Calculated properties

When IrO2 (space group P42/mnm) (+1% uniaxial strain along [100]) is calculated with r2SCAN meta-GGA, the lattice parameter c is 3.160 Å, the calculated density is 11.68 g/cm3, the mean nearest-neighbor separation is 1.960 Å, the shortest O–neighbor distance in the first coordination shell is 1.960 Å, the d_max from O to its first coordination shell is 1.994 Å and the avg. transverse strain εT is -0.429 %. Experiment gives unstrained IrO2 (rutile, P42/mnm) a = 4.49, c = 3.14 Å. Experiment gives unstrained IrO2 (tetragonal, P42/mnm) a density of 11.66 g/cm³. We ran r2SCAN meta-GGA on hexagonal WSi2 (space group #180) ((10-10) plane strained biaxially by +2%) and found that its lattice parameter c is 6.741 Å, its calculated density is 9.659 g/cm3, its mean nearest-neighbor separation is 2.595 Å, its shortest W–neighbor distance in the first coordination shell is 2.607 Å, its d_max from W to its first coordination shell is 2.703 Å and its perpendicular strain ε⊥ along the (10-10) normal is -0.893 %. Experimentally, unstrained WSi2 (CrSi2 type (C40), P6222) has a density of 10.12 g/cm³ (X-ray density). Experimentally, unstrained WSi2 (CrSi2 type, hexagonal, P6222) has a = 4.614, c = 6.414 Å (300 K). We ran r2SCAN meta-GGA on MgNi2Al (space group P4/mmm) (remark: doubtful) and found that its lattice parameter c is 6.170 Å. When ordered In0.8Al0.2N (space group #160) ([1-100] axis strained uniaxially by -4.5%) is calculated with r2SCAN meta-GGA, the lattice parameter c is 42.77 Å, the calculated density is 6.466 g/cm3, the mean nearest-neighbor separation is 2.058 Å, the shortest N–neighbor distance in the first coordination shell is 1.858 Å, the d_max from N to its first coordination shell is 2.186 Å and the avg. transverse strain εT is 1.452 %. When hexagonal CdSe ((10-10) plane strained biaxially by +2%) is calculated with r2SCAN meta-GGA, the lattice parameter c is 7.226 Å, the calculated density is 5.399 g/cm3, the mean nearest-neighbor separation is 2.664 Å, the shortest Cd–neighbor distance in the first coordination shell is 2.664 Å, the d_max from Cd to its first coordination shell is 2.685 Å and the perpendicular strain ε⊥ along the (10-10) normal is -2.223 %. Experiment gives unstrained CdSe (P63mc) a density of 5.74 g/cm³ (300 K). Experiment gives unstrained CdSe (wurtzite, P63mc) a = 4.298, c = 7.002 Å (298 K, X-ray diffraction). When tetragonal BiOI (space group #129) is calculated with r2SCAN+D3(BJ) (remark: doubtful: two programs disagree under rev-vdW-DF2), the lattice parameter c is 9.252 Å. Experiment gives it a = 3.984, c = 9.128 Å (tetragonal). We ran r2SCAN meta-GGA on ordered Zn0.5Cd0.5Br2 (space group #17) (remark: doubtful: two programs disagree under PBEsol) and found that its lattice parameter c is 5.877 Å. When TaPt (space group #129) ((100) plane strained biaxially by +1.5%) is calculated with r2SCAN meta-GGA, the lattice parameter c is 6.059 Å, the calculated density is 18.50 g/cm3, the mean nearest-neighbor separation is 2.693 Å, the shortest Ta–neighbor distance in the first coordination shell is 2.693 Å, the d_max from Ta to its first coordination shell is 3.396 Å and the perpendicular strain ε⊥ along the (100) normal is -1.947 %. When Cs2ZrBr5I (space group #107) ((100) plane strained biaxially by +1.6%) is calculated with r2SCAN meta-GGA, the lattice parameter c is 11.33 Å, the calculated density is 4.116 g/cm3, the mean nearest-neighbor separation is 2.951 Å, the shortest I–neighbor distance in the first coordination shell is 2.905 Å, the d_max from I to its first coordination shell is 2.905 Å and the perpendicular strain ε⊥ along the (100) normal is -0.895 %. We ran r2SCAN+rVV10 on SnSb2S2Te2 (space group R3m) (+1.6% uniaxial strain along [1-100]) and found that its lattice parameter c is 39.69 Å, its calculated density is 5.683 g/cm3, its mean nearest-neighbor separation is 2.826 Å, its shortest Sn–neighbor distance in the first coordination shell is 2.919 Å, its d_max from Sn to its first coordination shell is 3.278 Å and its avg. transverse strain εT is -0.508 %. We ran DFT (PBEsol) on BaNiO3 (space group #186) ([1-100] axis strained uniaxially by +2.4%) and found that its lattice parameter c is 4.785 Å, its calculated density is 6.167 g/cm3, its mean nearest-neighbor separation is 2.051 Å, its shortest O–neighbor distance in the first coordination shell is 1.867 Å, its d_max from O to its first coordination shell is 1.873 Å and its avg. transverse strain εT is -0.469 %. Experiment gives unstrained BaNiO3 (P63mc) c = 4.83 Å. When Au2ZnGeS3Te (space group #8) is calculated with r2SCAN meta-GGA (remark: doubtful: two programs disagree under PBEsol), the lattice parameter c is 7.299 Å. We ran r2SCAN meta-GGA on rhombohedral BaTiO3 ([11-20] axis strained uniaxially by +0.75%) and found that its lattice parameter c is 6.991 Å, its calculated density is 5.928 g/cm3, its mean nearest-neighbor separation is 2.051 Å, its shortest O–neighbor distance in the first coordination shell is 1.860 Å, its d_max from O to its first coordination shell is 2.199 Å and its avg. transverse strain εT is -0.219 %. In the lab, unstrained BaTiO3 (rhombohedral, R3m) shows a = 5.656, c = 6.951 Å (hexagonal axes). In the lab, unstrained BaTiO3 (tetragonal, P4mm) shows a density of 5.9988 g/cm³ (single crystal, 298 K). When RbIn2TlSe4 (space group #187) ((10-10) plane strained biaxially by -1%) is calculated with r2SCAN meta-GGA, the lattice parameter c is 15.47 Å, the calculated density is 6.263 g/cm3, the mean nearest-neighbor separation is 2.915 Å, the shortest Se–neighbor distance in the first coordination shell is 2.774 Å, the d_max from Se to its first coordination shell is 2.812 Å and the perpendicular strain ε⊥ along the (10-10) normal is 0.853 %. We ran r2SCAN meta-GGA on MnFeZn4 (space group #123) ([100] axis strained uniaxially by +0.8%) and found that its lattice parameter c is 11.06 Å, its calculated density is 7.544 g/cm3, its mean nearest-neighbor separation is 2.653 Å, its shortest Mn–neighbor distance in the first coordination shell is 2.698 Å, its d_max from Mn to its first coordination shell is 2.732 Å and its avg. transverse strain εT is -0.233 %. When Ga3B4P7 (space group #119) ((100) plane strained biaxially by -1%) is calculated with r2SCAN meta-GGA, the lattice parameter c is 35.14 Å, the calculated density is 3.759 g/cm3, the mean nearest-neighbor separation is 2.077 Å, the shortest B–neighbor distance in the first coordination shell is 2.018 Å, the d_max from B to its first coordination shell is 2.043 Å and the perpendicular strain ε⊥ along the (100) normal is 0.416 %. We ran r2SCAN meta-GGA on MgGa2HfO6 (space group #146) ([11-20] axis strained uniaxially by -2.4%) and found that its lattice parameter c is 13.86 Å, its calculated density is 6.993 g/cm3, its mean nearest-neighbor separation is 1.936 Å, its shortest Hf–neighbor distance in the first coordination shell is 2.009 Å, its d_max from Hf to its first coordination shell is 2.171 Å and its avg. transverse strain εT is 0.849 %. When CuAlHf2O6 (space group #146) (pressurized to 8 GPa) is calculated with r2SCAN meta-GGA (remark: doubtful: two programs disagree under PBEsol), the lattice parameter c is 13.35 Å. When Li7TaO6 (space group R3) (-0.75% biaxial strain in the (11-20) plane) is calculated with r2SCAN meta-GGA, the lattice parameter c is 14.46 Å, the calculated density is 4.261 g/cm3, the mean nearest-neighbor separation is 1.908 Å, the shortest O–neighbor distance in the first coordination shell is 1.845 Å, the d_max from O to its first coordination shell is 2.079 Å and the perpendicular strain ε⊥ along the (11-20) normal is 0.597 %. When HfTiCu (space group #107) ([100] axis strained uniaxially by -1.5%) is calculated with r2SCAN meta-GGA, the lattice parameter c is 10.90 Å, the calculated density is 9.577 g/cm3, the mean nearest-neighbor separation is 2.722 Å, the shortest Ti–neighbor distance in the first coordination shell is 2.652 Å, the d_max from Ti to its first coordination shell is 3.447 Å and the avg. transverse strain εT is 0.480 %. When CsCl2 (space group #139) ([100] axis strained uniaxially by -1.5%) is calculated with r2SCAN meta-GGA, the lattice parameter c is 20.75 Å, the calculated density is 2.879 g/cm3, the mean nearest-neighbor separation is 2.792 Å, the shortest Cl–neighbor distance in the first coordination shell is 2.173 Å, the d_max from Cl to its first coordination shell is 2.751 Å and the avg. transverse strain εT is 0.432 %. When Pb3Ge2Se2Te3 (space group R3m) is calculated with r2SCAN meta-GGA (remark: doubtful), the lattice parameter c is 55.55 Å. When Cu2CdTiS4 (space group #121) ([100] axis strained uniaxially by -1.5%) is calculated with r2SCAN meta-GGA, the lattice parameter c is 10.66 Å, the calculated density is 4.308 g/cm3, the mean nearest-neighbor separation is 2.323 Å, the shortest Ti–neighbor distance in the first coordination shell is 2.291 Å, the d_max from Ti to its first coordination shell is 2.291 Å and the avg. transverse strain εT is 0.635 %. When Ag3PO4 (space group #164) is calculated with r2SCAN+D3(BJ) (remark: doubtful: two programs disagree under rVV10), the lattice parameter c is 5.380 Å.